When Cd₂MgSe₄Zn (102) in I4̄ (terminated by MgCd₂ZnSe₃ over Se, from the bulk band edges) is calculated with HSE06, the electron affinity is 4.23 eV.